Calculated properties

A silver-on-silicon substitution in zinc-blende Si0.5Ge0.5 (an ordered alloy, charge 0, spin 1/2, about Cs symmetry, nucleus: Si with 4 Ge at 2.36 to 2.40 Å, 4.78 Å from the atom with the most spin) was studied in DFT-HSE06 (remark: not the lowest state that a search found; not HSE06's ground state; may be spin-contaminated; sensitive to the k-mesh; rough, as it's sensitive to the k-mesh; the isotropic part lacks core polarization), where its isotropic ²⁹Si hyperfine coupling a equals 15.4 MHz and its axial ²⁹Si hyperfine coupling b (A∥ = a + 2b) equals 3.06 MHz. the reaction CH3CH(CH3)OH* → CH3C(CH3)OH* + H* on Ru(0001) precovered with 1.9 chd per nm² (1.59 nm² cell, chd: 1,3-cyclohexadiene) was studied in rev-vdW-DF2 (remark: this method missed its lab check on clean surfaces' barriers; any barrier to entering the layer is left out), where its energy of the transition state relative to the gas-phase reactant equals 0.10 eV. Within CCSD(T)//ωB97X-D3(BJ), the protonolysis reaction RhCl3(g) + CH3SH(g) → Rh(CH3S)Cl2(g) + HCl(g) (remark: the same calculation in ωB97M-V missed its lab check on transition metals' reaction enthalpies; a ground state's spin is unsure; a large T1 diagnostic) is found to have a reaction enthalpy at 298 K of -80.9 kJ/mol. An O atom (bonded to 1 Ga and 2 Zn; 2.71 Å from the defect) at an O vacancy with one H 2.1 Å away (charge -1; as H on metal; the missing O was bonded to 1 In and 3 Zn; the metals nearest to the vacant site are Zn at 1.6 Å, Zn at 1.9 Å, In at 2.0 Å, Zn at 2.7 Å and Zn at 3.3 Å) in amorphous 3:1:1 indium-gallium-zinc oxide was studied in HSE06 on r2SCAN geometries (remark: such values missed their lab check; a learned potential made the glass; it may ionize in a larger cell; metals trap two of the electrons, and in HSE06 such forms are almost never as stable as charge +1; the sign means little, as η is near 1), where its quadrupole coupling C_Q of ¹⁷O equals -4.48 MHz.